Ag2Cu3AuI8 (C2)
functional: r2SCAN meta-GGA
near-Fermi-level density of states (DOS, window half-width ≈ 0.4 eV): 0.745 states/eV per atom
alloy formation enthalpy from the I-4 parent compounds AgCu2I4 and AgAu2I4: 1.299 meV atom⁻¹

monoclinic ordered Sc0.375In0.375Ga0.25N (C2/m), C_N defect (site 5 of 5), site fraction 1/24
functional: HSE06 hybrid DFT
remark: doubtful
theoretical width of the largest electronic gap close to EF: 1.018 eV

rhombohedral ScNi3PtAu (R3m)
functional: MACE-MPA-0 (machine-learned potential)
cell volume per atom: 14.4 Å3/atom

cubic barium hexaboride (BaB6) (Pm-3m)
functional: HSE06 hybrid DFT
theoretical bandgap: 0.39 eV

Ge3Si7 (I-4m2), neutral Si vacancy (site 2 of 4), 50-atom cell, Si-rich
functional: PET-OMat-S (machine-learned potential)
formation energy E_f: 3.58 eV

Ta2NbAg6 (R-3m)
functional: PBEsol+DMFT
largest local d moment surviving at long times in the paramagnet: 0.139 μB
maximum equal-time d-shell moment: 1.787 μB
quasiparticle mass enhancement factor m*/mb: 1.062

orthorhombic Sc5ZrRu6 (001) surface (Immm), 13.5 Å thick film
functional: HISS
work function: 4.06 eV

tetragonal Rh2PdSb (I4/mmm)
functional: r2SCAN meta-GGA
near-Fermi-level density of states (DOS, window half-width ≈ 0.4 eV): 0.908 states/eV per atom